First-principles data

Ni3Al4 (space group C2/m), (001) surface, 4.5 Å film by RPBE => density of states within about 0.2 eV of the Fermi level 0.605 states/eV per atom
sudburyite (PdSb) (space group P63/mmc), (11-20) surface, 4.1 Å film by optB88-vdW (remark: doubtful: it includes the strain energy of another functional's geometry) => surface energy 0.8 J/m2
GeSi15 (space group Cm), neutral Si vacancy defect (site 14 of 15), 48-atom cell, Si-rich by PBE (remark: doubtful: it includes the strain energy of another functional's geometry) => formation energy 2.6 eV
Ge2SiC (space group P3m1), (11-20) surface, 3.5 Å film by PET-MAD-S 1.6 (machine-learned potential) => surface energy 0.5 J/m2
Cd2ZnSTe2(010) surface (space group Cm), 4.4 Å film by PBE0@PBE => calculated smallest direct gap 3.663 eV
Hf5CN4 (space group Immm) by MS2 => density of states within about 0.4 eV of the Fermi level 0.269 states/eV per atom
VCoSi(100) surface (space group Pnma), 8.8 Å film by RPBE => density of states within about 0.2 eV of the Fermi level 0.774 states/eV per atom
Hg4ZnSeTe4(11-20) surface (space group R3m), 9.0 Å film by r²SCAN => ionization energy 5.2 eV
La2HfTiO7 (space group Imma) by r²SCAN (remark: doubtful) => hole mass (harmonic mean over directions) 0.671 m_e
Mg2H2O3 (space group P-3m1), F dopant on an O site (6-fold site), 1 in 12 by PBEsol+D3(BJ) => calculated widest gap near the Fermi level 2.980 eV, calculated gap between filled and empty levels 0.000 eV
Mg2ZnO3 (space group P-3m1), Cl dopant on an O site (next to 3 Mg and 3 Zn), 1 in 12 by r²SCAN (remark: doubtful) => net spin moment of the cell 0.124 μB, largest spin moment on one atom 0.018 μB
Ga2AlP3 (space group Imm2), (100) surface, 7.7 Å film by HSE06@PBE => ionization energy 6.0 eV
AlAs by PBEsol => calculated band gap 1.3 eV; vs experimental value: band gap = 2.16 eV (298 K)
NiFe(11-20) surface (space group R-3m), 8.7 Å film by PBEsol => surface energy 2.6 J/m2
ThGeO4(001) surface (space group I4_1/a), 11.5 Å film by r2SCAN+D3(BJ)-ATM => electron affinity 2.5 eV
NbWS2Te2 (space group P-6m2), neutral W vacancy defect, 24-atom cell by PBE+D3(BJ) => density of states within about 0.4 eV of the Fermi level 0.585 states/eV per atom